## freestanding (100)-oriented film of TiO₂ in the α-PbO₂ structure (Pbcn, 8 cation layers thick), bare slab, Miller indices for a 4.5 × 5.5 × 4.9 Å cell
one-shot HSE06 on r²SCAN+rVV10 orbitals and geometries results
remark: this method missed its lab check; the k-mesh can miss a band edge
IP (bulk VBM, average of both sides): 8.82 eV

## phosphosilicate glass with one P to eight Si (modelled as Si32P4O74), reaction P-O + NH3 → P-NH2 + H-O of one molecule with one P-O bond, at one 1.56 Å bond picked as typical, with the attacked P bonded to 4 O, and the leaving O to 1 P and 1 Si at an angle of 143° to the bond
PBE0-D3(BJ) on r²SCAN+rVV10 geometries results
remark: the glass is a bond-switching model
calculated supercell bandgap at the Γ point prior to insertion of the molecule: 7.85 eV
calculated cell bandgap at the Γ point with the molecule adjacent, prior to reaction: 7.72 eV
calculated HOMO–LUMO gap of the product cell at Γ: 7.49 eV

## W(CO)6 adsorbed on Si(100)-(2×1), with one NH2 and one H on each dimer, and every NH2 on the same side of the row, coverage 0.85 per nm², intact
HSE06-D3//r²SCAN+rVV10 results
remark: not checked against measurements
adsorption energy, defined as E(adsorbate/surface) − E(surface) − E(free adsorbate): -0.56 eV

## bare W(110), reaction [CHO2]* + Hf(NMe2)4 → NMe2* + [CHO2]Hf(NMe2)3* (Hf(NMe2)4 = tetrakis(dimethylamido)hafnium) at a full inhibitor layer of HCOOH (bound by HCOOH → CHO2* + ½ H2; 7.4 per nm²), 1.48 nm² cell
optB88-vdW//r²SCAN+rVV10 results
remark: not checked against measurements; from a constrained structure, not a true saddle
ETS − E(separated reactants): 4.01 eV
ΔE‡ (from the adsorbed state): 5.30 eV

## SiClI adsorbed on the Si-terminated TiSi(210) surface (b < c < a)
RPBE//rev-vdW-DF2 results
remark: the same calculation in rev-vdW-DF2 missed its lab check
formation energy relative to HCl(g), SiH₄(g), HI(g) and H₂(g): -1.72 eV

## gaseous Ru(Me-amd)2(CO)2, name: dicarbonylbis(N,N'-dimethylacetamidinato)ruthenium
PBE0-D3(BJ)//ωB97X-D3(BJ) results
remark: not checked against measurements
vertical IP: 6.88 eV
adiabatic IP: 6.63 eV
EA_ad: 0.25 eV
vertical photodetachment energy of the anion: 2.02 eV

## formation of GeH₃(OH) and Ge(OH)₄ from H₂O and Ge(OH)₃(OGeH₃) in aqueous solution, 1 M undissociated species in pure water, implicit solvent only
PBE0-D3(BJ)/SMD//B3LYP-D4 results
remark: checked against only a few measurements
reaction free energy at 25 °C: -2.0 kJ/mol

## Si-N cleavage reaction in silicon nitride wet etching by aqueous OH⁻ (model cluster Si(OH)₃-NHSi(OH)₃), 3 extra explicit H2O, [etchant] = 1 M, associative pathway
ωB97M-V/SMD//B3LYP-D4 results
remark: this method missed its lab check; ωB97M-V's Si-N barriers are far below those from measured etch rates
gas-phase electronic energy term in the Gibbs free energy barrier ΔG‡ at 25 °C: 52.7 kJ/mol
continuum solvation correction ΔΔG_solv to the free-energy barrier at 25 °C: -0.2 kJ/mol
zero-point vibrational energy (ZPVE) contribution to the Gibbs energy of activation at 25 °C: -8.8 kJ/mol
thermal enthalpy term ΔH‡_therm of the Gibbs energy of activation at 25 °C: -3.3 kJ/mol
entropic component of the activation free energy (−TΔS, 25 °C): 7.0 kJ/mol